We ran DFT (PBE) on lead tin titanium oxide (Pb2SnTiO6) in Pmm2 (under biaxial strain of +1.6% in the (001) plane, other dimensions fixed) (remark: doubtful) and found that its hole conductivity effective mass (directional harmonic mean) is 0.760 m_e. We ran optB86b-vdW on Ga4SSe3 in P3m1 (under biaxial strain of +2% in the (0001) plane) and found that its hole conductivity effective mass (directional harmonic mean) is 0.176 m_e. When Cl6GeZr in P-31m is calculated with optB88-vdW, the hole conductivity effective mass (directional harmonic mean) is 0.891 m_e. When gallium aluminum oxide (GaAl3O6) in Cm is calculated with DFT (PBEsol), the hole conductivity effective mass (directional harmonic mean) is 4.000 m_e. Experiment gives unstrained SSn (orthorhombic, Pnma) a hole mass of 0.95 m_e (density-of-states). We ran rev-vdW-DF2 on α-SSn (+0.5% uniaxial deformation along [001]) and found that its hole conductivity effective mass (directional harmonic mean) is 0.302 m_e, its strain-induced change in total energy is 0.031 meV/atom and its σ (uniaxial, tension positive) is 0.117 GPa. When strontium zirconium titanium oxide (Sr2ZrTiO6) in Amm2 is calculated with vdW-DF (remark: doubtful), the hole conductivity effective mass (directional harmonic mean) is 1.473 m_e. We ran DFT (PBE) on cubic perovskite BaO3Zr (uniaxial strain ∥ [001]: +2.25%, transverse dimensions constant) (remark: doubtful) and found that its hole conductivity effective mass (directional harmonic mean) is 1.288 m_e. We ran PBE+SOC on a sheet of MoO3 (+1.5% biaxial strain in its plane) and found that its hole conductivity effective mass (directional harmonic mean) is 1.216 m_e.